Computed values

1. Y-doped polar orthorhombic Hf₀.₅Zr₀.₅O₂ (Pca2₁) with Y on 12.5% of cation sites and charge-compensating vacancies on 3.12% of O sites, Hf₁₄Zr₁₄Y₄O₆₂ SQS supercell, one configuration, matched to the polar phase's (001) plane at -2% biaxial strain, own lowest-energy orientation: LDA (remark: not checked against measurements) theoretical band gap (counting any defect levels) 3.77 eV
2. Cl interstitial in amorphous In-Ga-Zn-O (In:Ga:Zn = 10:1:1), charge -1, as a chloride ion, with Cl bonded to In at 2.64 Å, In at 2.72 Å, In at 2.94 Å: r2SCAN (remark: a learned potential made the glass) highest harmonic wavenumber of the defect's atoms, with the host held 233 cm-1, Bader charge of that Cl -0.70 e
3. bixbyite In₂O₃, complex of substitutional magnesium on the indium site and fluorine in an interstitial position, charge -1, spin 1/2, on the In site with 6 O at a mean 2.18 Å, about C1 symmetry, nucleus: O with 1 Mg at 2.01 Å and 2 In at 2.18 to 2.26 Å, with the most spin: HSE06 (remark: a lower, rearranged state exists) isotropic ¹⁷O hyperfine coupling a -49.7 MHz, axial ¹⁷O hyperfine coupling b (A∥ = a + 2b) -131 MHz, quadrupole coupling eQVzz/h of ¹⁷O -14.1 MHz, field-gradient asymmetry η 0.08, net spin on the atom (in its Voronoi cell) 0.878 electrons, net s spin on the atom (in its PAW sphere) 0.013 electrons
4. SiO₂(101) (α-cristobalite, single SiOH: 4.9 nm⁻²), N atom (in a molecule with no bond to the surface; bonded to 2 H and Si; accepting an H bond from O, donating an H bond to O) of intact adsorbed SiMe3(NH2), coverage = 0.61/nm2: PBEsol ΔSCF on r²SCAN+rVV10 geometries (remark: its lab check passed, but had no case like this) core-level N 1s binding energy (from the vacuum level of the adsorbate-free surface, calibrated to one measured line) 404.36 eV
5. gas-phase dissociation BMe2(NC4H8) → BMe(NC4H8) + CH3, ligand: pyrrolidino: ωB97M-V//ωB97X-D3(BJ) (remark: not checked against measurements) bond dissociation energy at 0 K 4.48 eV
6. interstitial oxygen in amorphous gallium zinc oxide (Ga:Zn = 1:2), at a site where it rests at charge 0 as a peroxide ion, with O bonded to Zn at 1.97 Å, Zn at 2.04 Å, Zn at 2.20 Å, and O bonded to Zn at 2.01 Å, Ga at 2.20 Å, Zn at 2.50 Å: HISS (remark: a learned potential made the glass; not checked against measurements, and a related check on crystals missed; a single hole may be bound too weakly; one site in one model) transition level below conduction band (-1/-2) 1.89 eV, transition level above valence band (-1/-2) 1.81 eV
7. hexagonal B₂Nb (P6/mmm), iron in an interstitial position: PBEsol on r²SCAN geometries (remark: not checked against measurements; it pushes an atom of B off its site) solution energy (against bulk Fe) 4.96 eV
8. clean (001) face of HfO₂ in the monoclinic phase, surface O atom (bonded to 2 Hf, and to Hf of the adsorbate; level with the adsorbate-free surface's top heavy atom; one of 2 alike) beside intact adsorbed Hf(NMe2)4, coverage = 0.95/nm2: r²SCAN+rVV10 (remark: the surface is metastable, as it has a lower form; partly dissociated, with a bond stretched by over 18%; includes a rearrangement of the slab) shortest bond length O-Hf 1.99 Å, longest bond length O-Hf 2.19 Å, bond length O-Hf (to the adsorbate) 2.17 Å
9. interstitial C near the interface of HfO2/SiO2 on Si(001) (model 2), 0.1 Å into the amorphous SiO2 from interface 3, the second interface of SiO2 with HfO2, bonded to 2 O + 1 Si at charge +2, bonded to 1 Hf + 1 O + 1 Si at charge -1: HSE06 (remark: one site in one model; includes a wider rearrangement of the stack; not converged with the cell's size; this method missed its lab check; includes rebonding) mass-weighted displacement ΔQ between the charge states (+2/0) 23.2 amu^½ Å
10. H-covered 4H-SiC(0001̄) with one adatom bound to each topmost C, etch step F2(g) → F (on a further H) + F (on the site's neighbour Si), with the surface's C-Si and C-H parted, which frees HF (the first reaction of F2 near the C-Si back bond of (*Si)3CH), 0.98 nm² slab model: HSE06-D3(BJ)//r²SCAN+rVV10 (remark: on the hexagonally stacked one of this polytype's two terraces; the path was followed in a higher electronic state) theoretical gap of the thin slab with its surface states (with the products adsorbed) 1.35 eV
11. MgO, substitutional gold on the magnesium site, total magnetic moment 1 μB for q = 0 and 0 μB for q = -1: HSE06 (remark: such energies were too low in their lab check) vertical emission energy if radiative (electron capture at charge 0) 1.69 eV, vertical photoionization energy (electron release from charge -1) 4.44 eV, vertical emission energy if radiative (hole capture at charge -1) 2.10 eV, vertical photoionization energy (hole release from charge 0) 4.84 eV
12. c-BN, platinum in an interstitial position: r2SCAN (remark: the spin is unsure; a lower state may be missing; the guest may have taken a host atom's site) unpaired electrons (charge +1) 1, unpaired electrons (charge 0) 0.0, unpaired electrons (charge -1) 1, local moment on the Pt atom (charge +1, in its PAW sphere) 0.17 μB, local moment on the Pt atom (charge -1, in its PAW sphere) 0.47 μB
13. one adsorbed Cl atom on an Mg(0001) substrate: RPBE (remark: the same calculation in r2SCAN+rVV10 missed its lab check on barriers) hopping diffusion barrier in the easiest direction 0.102 eV
14. Ge(111) surface with each topmost Ge atom bonded to one H atom, etch step Br2(g) → Br (on a further Ge) + Br (on the site's own Ge), with the surface's Ge-Ge and Ge-Ge (the named bond) parted, and Ge-H formed (the first reaction of Br2 near the Ge-Ge back bond of (*Ge)3GeH), 1.25 nm² slab model: r²SCAN+rVV10 Br-Br distance at the transition state (a bond that the reaction breaks) 2.69 Å, lower bound on the transition state's imaginary frequency 343 cm-1
15. bare β-Ga2O3(010), F atom (in F3Si; bonded to Si; one of 2 alike) of reacted SiF4 (split into F3Si (on Ga and O) and F (on Ga)), coverage 0.73 per nm²: r²SCAN+rVV10 (remark: the surface is metastable, as it has a lower form; other products may be lower) bond length F-Si 1.56 Å, height above the adsorbate-free surface's top heavy atom 3.1 Å
16. amorphous oxide of In and Ga in the atomic ratio 2:1, In atom (bonded to 6 O; to 7 O without the defect; 2.41 Å from the defect) at an O vacancy (charge +2; the missing O was bonded to 4 In; nearest metals In at 2.1 Å, In at 2.2 Å, In at 2.4 Å, In at 2.7 Å and In at 3.2 Å): HSE06 on r²SCAN geometries (remark: such values missed their lab check, which had only other elements; a learned potential made the glass) quadrupole coupling C_Q of ¹¹⁵In -188 MHz
17. β-Si₃N₄(0001) surface terminated with 6.0 NH₂ and 6.0 NH per nm², band of the N-H stretch of hydrogen-bonded NH2 bonded to Si (the lower in wavenumber of 2 such; one mode per cell) at the reacting site before the step N-Hf(NH2)(NMe2)2* + NH3 → N-Hf(NH2)2(NMe2)* + HNMe2 (earlier: Hf(NMe2)4 binds at N-H and loses NMe2 as HNMe2, then NH3 replaces the grafted group's NMe2 with NH2, releasing HNMe2), A_cell = 1.5 nm²: PBEsol (remark: not checked against measurements) infrared intensity (per cell, field normal to the surface) 120 km/mol
18. transition structure for forming Al(CH₃CH)(C₂H₅)₂ and NH₃ from Al(C₂H₅)₃ and NH₂ by gas-phase abstraction, reaction path with spin multiplicity 2: ωB97X-D3(BJ) magnitude of the imaginary frequency 1542 cm-1, Al-N distance (additional bond between the two reactants) 1.93 Å, Al-N Mayer bond order (additional bond between the two reactants) 0.72, total Hirshfeld charge on the first reactant's atoms 0.07 e, net spin population on the first reactant's atoms 0.92
19. reactant complex of the gas-phase insertion Ni(tmeda)Cl2 + SiF2 → Ni(SiClF2)(tmeda)Cl, triplet; tmeda: tetramethylethylenediamine: ωB97M-V//ωB97X-D3(BJ) (remark: not checked against measurements) enthalpy at 298 K relative to the separated reactants -84.3 kJ/mol
20. non-crystalline In–Ga–Zn oxide with [In]:[Ga]:[Zn] = 3:2:1, Ga atom (with a share of the trapped electrons; neighbours O at 1.83, 1.88 and 1.95 Å; nearest metal In at 2.63 Å; 2.48 Å from the defect) at an O vacancy (charge 0; the missing O was bonded to 1 In, 1 Ga and 1 Zn; nearest metals Zn at 2.1 Å, In at 2.3 Å, Ga at 2.5 Å, Ga at 2.6 Å and Zn at 3.2 Å): LAK ΔSCF on r²SCAN geometries (remark: not checked against measurements; a learned potential made the glass) core-level Ga 2p binding-energy shift (relative to its element's mean in the defect-free film) -0.28 eV
21. supported Re_6 cluster on a single layer of MoTe₂, lowest-energy isomer identified, without surface reaction: HSE06+D3(BJ)//r²SCAN+rVV10 (remark: the same calculation in r2SCAN+rVV10 missed its lab check; rests on an intact structure that is metastable against reacting with the surface; the program warned about an electronic state) binding energy per atom against free atoms (positive if bound) 4.45 eV, energy to split into adsorbed clusters of 4 and 2 atoms 6.45 eV
22. wurtzite GaN (P63mc), Cd on Ga's site next to P on N's site, charge 0, spin 1/2, about Cs symmetry, nucleus: Cd with 3 N at 2.12 to 2.13 Å and 1 P at 2.42 Å, part of the defect, 2.42 Å from the atom with the most spin: r²SCAN on HSE06 geometries (remark: the isotropic part lacks core polarization) isotropic ¹¹¹Cd hyperfine coupling a 261 MHz, axial ¹¹¹Cd hyperfine coupling b (A∥ = a + 2b) -71.2 MHz
23. RuSi (Pm-3m), in uniaxial strain normal to (100), lateral lattice held: r2SCAN (remark: run without spin, though a magnetic state lies lower at the highest stress) distance between the Ru-Ru neighbours that the load stretches most (at 0% tensile strain) 2.913 Å, distance between the Ru-Ru neighbours that the load stretches most (at 1.2% tensile strain) 2.948 Å, distance between the Ru-Ru neighbours that the load stretches most (at 3% tensile strain) 3.001 Å, distance between the Ru-Ru neighbours that the load stretches most (at 6% tensile strain) 3.088 Å, distance between the Ru-Ru neighbours that the load stretches most (at 9% tensile strain) 3.175 Å
24. gas-phase dissociative electron attachment e⁻ + BMe2(NiPr2) → BMe2 + NiPr2⁻: ωB97M-V//ωB97X-D3(BJ) (remark: not checked against measurements) thermochemical threshold energy at 0 K 4.42 eV